Simulation summary

- BaLa2O4 [Fd-3m, cubic]: r2SCAN+rVV10 theoretical density 5.57 g/cm³, energy above the lowest-energy combination of other phases 46 meV per atom, E_coh 6.60 eV/atom
- NbPo2 [C2/m]: r2SCAN+rVV10 volume per atom 29.0 Å3/atom
- LiNi15Si6Te6 [P-31m, trigonal]: r²SCAN compression modulus 67 GPa
- YNi [Cmcm, orthorhombic]: r²SCAN compression modulus 80 GPa
- ZrFe3 (01-18) [R-3m, rhombohedral]: r²SCAN workfunction 3.83 eV
- Pt2Nb11N10 [P3m1, trigonal]: r²SCAN net spin moment 0.02 μB per atom
- KBa2CrTa2O9 [P-3m1, trigonal]: r²SCAN site magnetic moment (max.) 2.40 μB, net magnetization 0.00 T, energy of the lowest non-ferromagnetic order relative to the ferromagnetic state -18 meV per magnetic atom
- ScInSe3 [R3c, rhombohedral]: r²SCAN volume per atom 25.1 Å3/atom
- Sr3BSbN2 [Pnma, orthorhombic]: r2SCAN+rVV10 theoretical density 3.86 g/cm³, energy above the lowest-energy combination of other phases 55 meV per atom, E_coh 4.76 eV/atom
- Nb2WO8 [Pmmn, orthorhombic]: HSE06 calculated smallest direct gap 3.57 eV
- Rb2Fe2SnSi5O16 [P1, triclinic]: r2SCAN+U compression modulus 52 GPa
- HfGe2Se2 [P4/nmm, tetragonal]: r2SCAN+rVV10 enthalpy of formation -0.64 eV/atom
- ErCuOS [R-3m, rhombohedral]: r²SCAN (remark: 4f moments left out) net spin moment 0.00 μB per atom
- sillenite Bi12TiO20, H(i) defect: the study of a defect in HSE06 (with r2SCAN's lattice and size correction) EA − E_VBM of the defect (HSE06) 3.00 eV, min(ET − EV, EC − ET) for the deepest defect level in HSE06 0.62 eV, HSE06 donor level of Hi below the conduction band minimum 0.62 eV, HSE06 formation energy of H_i⁺ at the VBM (H2 gas reference) -1.70 eV
- GeSiS3 (100) [P21/c, monoclinic]: HSE06, as a correction to r2SCAN+rVV10 ionization energy of the lowest-energy surface (HSE06) 6.35 eV, HSE06 electron affinity 3.47 eV
- Ba3Sr2Sc4NbO13 [P4/mmm]: r²SCAN volume per atom 14.6 Å3/atom
- SrY6TcSi8O28 [P1, triclinic]: r²SCAN theoretical density 4.09 g/cm³, E_coh 6.68 eV/atom
- LiSrCaZnPN4 [P21, monoclinic]: r²SCAN enthalpy of formation -0.89 eV/atom
- AgZn3GaS5 [P1, triclinic]: HSE06 calculated smallest direct gap 2.80 eV, calculated E_gap with SO coupling 2.79 eV, theoretical density 4.28 g/cm³, energy above the lowest-energy combination of other phases 12 meV per atom
- CaY2ThTe6 [P-31m, trigonal]: r2SCAN+rVV10 elastic shear modulus 16 GPa, E 40 GPa
- Pd5B2 (310) [C2/c, monoclinic]: r²SCAN workfunction 4.89 eV
- Ba3SnGe3Se [Pnma, orthorhombic]: HSE06 calculated bandgap 1.28 eV
- Zn4ReN5 [I-4, tetragonal]: HSE06 calculated bandgap 2.53 eV
- CsNb3O8 [P-1, triclinic]: HSE06 enthalpy of formation -2.71 eV/atom